Simulation summary

crystal; space group; system; theory; remark; result
Co5Ni intermetallic; P4/mmm; -; PET-OMat-S (machine-learned potential); -; formation energy 0.01 eV per atom
copper indium cobalt selenide (Cu2InCoSe4); I-42m; -; DFT-LDA; -; calculated band gap 0.00 eV
tellurium(IV) oxide (TeO2); Fdd2; -; HSE; doubtful: two programs disagree under PBEsol; lattice constant a 8.258 Å
ScTiInAl; I4/mmm; -; DFT-LDA; -; magnetic moment 0.00 μB per atom
In2CrSbO8; Cmmm; using the MoIn2SbO8 cell parameters; M06-SX; -; calculated band gap 1.57 eV
Ba3Ti2O7; Fmm2; -2.25% uniaxial strain along [010], other dimensions held; HLE17; -; calculated smallest direct gap 2.647 eV
YCoSn2; Cmcm; -; HSE; -; lowest optical phonon at the zone centre (negative if imaginary) 76.31 cm⁻¹
Rh4As4Te3S; Cm; -; MACE-MPA-0 (machine-learned potential); -; volume 20.1 Å³ per atom